Simulation summary

| crystal | case | theory | remark | result |
|---|---|---|---|---|
| polar Pca2_1 Hf<sub>0.5</sub>Zr<sub>0.5</sub>O<sub>2</sub>(001) slab between the Ti faces of two TiN(111) electrodes shorted together | 8 cation planes thick, ordered alloy, rock-salt TiN strained to the film, abrupt single-domain model, polarization relative to cubic fluorite, Nb in place of the metal of the electrode's first plane at the top interface, polarized toward the top interface | TASK on r2SCAN+rVV10 geometries | not checked against measurements; the reference film became distorted at an interface | change in the top-interface n-type Schottky barrier height relative to the unmodified interface 1.66 eV |
| amorphous In-Ga-Zn-O (In:Ga:Zn = 2:1:2) | O atom (bonded to 2 In and 1 Zn; 3.57 Å from the defect) at interstitial H (charge -1; as a hydroxyl; nearest metals Zn at 2.6 Å, In at 2.6 Å, In at 2.9 Å, In at 2.9 Å and In at 3.0 Å) | HSE06 on r2SCAN geometries | such values missed their lab check; a learned potential made the glass; it may ionize in a larger cell; metals trap two of the electrons, and in HSE06 such forms are almost never as stable as charge +1 | ¹⁷O quadrupole coupling constant (C_Q) 4.73 MHz |
| amorphous indium zinc oxide with an atomic In:Zn ratio of 1:5 | O atom (neighbours Zn at 1.96 Å (which has 5 O), Zn at 2.00 Å (4 O), In at 2.10 Å (5 O), In at 2.35 Å (6 O)), defect-free quenched configuration #6, spectral broadening 1 eV, measured ZnO peak used as the energy calibration standard | r2SCAN with half a core hole | not checked against measurements; a learned potential made the glass | maximum cross-section σ<sub>max</sub> of the 1st of 3 O K-edge absorption peaks 0.94 Mb; σ<sub>abs</sub> at O K-edge peak 2 of 3 0.76 Mb; oxygen K-edge X-ray absorption cross section at peak 3 of 3 0.79 Mb |
| hexagonal La<sub>2</sub>O<sub>3</sub>, clean (0001) surface | ordered monolayer of the alcohol C10H5F17O (R-OH → RO* + H*, R = 1H,1H,2H,2H-perfluorodecyl, H* on a surface anion) | optB88-vdW on rev-vdW-DF2 geometries | not checked against measurements; a small difference, which magnifies errors; at one density or more, includes a rearrangement of the surface | incremental reaction energy per added molecule (2.49 → 2.99 nm⁻², negative if exothermic) -3.8 eV; incremental reaction energy per added molecule (2.99 → 3.74 nm⁻², negative if exothermic) -2.8 eV |